Calculated properties

| formula | space group | theory | result |
|---|---|---|---|
| Li2BiVO6 | R3 | GGA-PBE | orientationally averaged effective hole mass (harmonic average) 2.052 m₀ |
| In₂PCl | P6̄m2, #187 | rev-vdW-DF2 | V/N 33.9 A^3/atom |